CuAl3As2Te2 (space group P-4m2) / PET-OMat-S (machine-learned potential) / formation energy -0.40 eV/atom
C7F5N (space group Pc) / r2SCAN+rVV10 / formation energy -0.53 eV/atom
TiFe3Al2 (space group P4/mmm) / DFT (PBEsol) / formation energy -0.42 eV/atom
TaTiZr₄N₆ (space group Amm2, orthorhombic) / r2SCAN meta-GGA / formation energy -1.79 eV/atom
barium manganite (BaMnO₃) (space group P-3m1, trigonal) / HSE06 hybrid DFT (remark: not the ground state; doubtful: it includes the strain energy of another functional's geometry) / formation energy -2.22 eV/atom
ordered Sn₀.₅Si₀.₂₅Ge₀.₂₅O₂ (space group Pmma, orthorhombic) / r2SCAN meta-GGA / formation energy -2.04 eV/atom
TiRb₂ClBr₅ (space group I4mm, tetragonal) / r2SCAN meta-GGA / formation energy -1.88 eV/atom
PdSiS (space group Pca2₁, orthorhombic) / MACE-MPA-0 (machine-learned potential) / formation energy -0.43 eV/atom
Ra₂SH₂ (space group I4/mmm, tetragonal) / PET-MAD-S 1.6 (machine-learned potential) / formation energy -1.12 eV/atom
Al₄B₃As₇ (space group Imm2, orthorhombic) / PET-OMat-S (machine-learned potential) / formation energy -0.12 eV/atom
Pt₃NiSr₂Si₄ (space group P-4m2, tetragonal) / r2SCAN meta-GGA / formation energy -0.88 eV/atom
Sc₄Ca₂SrO₉ (space group R32, rhombohedral) / HSE06 hybrid DFT (remark: doubtful: it includes the strain energy of another functional's geometry) / formation energy -3.43 eV/atom
GeSn6C (space group R3m) / MS-PBEl (remark: doubtful: it includes the strain energy of another functional's geometry) / formation energy 0.59 eV/atom
Ru4IrPdGe2 (space group P-4m2) / SevenNet-l3i5 (machine-learned potential) / formation energy 0.02 eV/atom
ZnPb₂S₃ (space group I4/mmm, tetragonal) / DFT (PBEsol) / formation energy -0.49 eV/atom
scandium dioxide (ScO₂) (space group Fm-3m, cubic) / HSE06 hybrid DFT / formation energy -2.41 eV/atom
Cd₂Co₅Fe (space group I4/mmm, tetragonal) / DFT (PBEsol) / formation energy 0.18 eV/atom
Al₅Cu₃IrRu (space group Cm, monoclinic) / HSE06 hybrid DFT / formation energy -0.50 eV/atom
Sn₃Cu₁₂Sb (space group Fmm2, orthorhombic) / r2SCAN meta-GGA (remark: doubtful: it includes the strain energy of another functional's geometry) / formation energy 0.04 eV/atom
Sn3Ge3Se5Te (space group P4mm) / DFT (PBEsol) / formation energy -0.30 eV/atom
Ba₂PBr (space group R-3m, rhombohedral) / r2SCAN meta-GGA / formation energy -1.90 eV/atom
Ti₂ScBa₃O₉ (space group P-3m1, trigonal) / TM (remark: doubtful: it includes the strain energy of another functional's geometry) / formation energy -3.20 eV/atom
SnBePb₂Te₄ (space group P2/m, monoclinic) / r2SCAN meta-GGA / formation energy -0.20 eV/atom
Zr4TiS5 (space group C2/m) / mBEEF / formation energy -1.45 eV/atom
AlRuMg (space group Amm2, orthorhombic) / HSE06 hybrid DFT / formation energy -0.40 eV/atom
AgAu₄Pd (space group F-43m, cubic) / HSE06 hybrid DFT (remark: doubtful: it includes the strain energy of another functional's geometry) / formation energy 0.08 eV/atom
CaCuAs (space group P-6m2) / SCAN+rVV10 / formation energy -0.88 eV/atom
Al₂ZnTa (space group I-4m2, tetragonal) / WC / formation energy -0.20 eV/atom
B₄AlP₃Sb₂ (space group Imm2, orthorhombic) / DFT (PBEsol) / formation energy 0.06 eV/atom
CaBa₂S₃ (space group P-3m1, trigonal) / RPA@r2SCAN / formation energy -2.47 eV/atom
ZrCu₂Sr₂Se₅ (space group C2/m, monoclinic) / SevenNet-l3i5 (machine-learned potential) / formation energy -1.27 eV/atom
Ru₄MoV₅ (space group P4/mmm, tetragonal) / DFT (PBEsol) / formation energy -0.23 eV/atom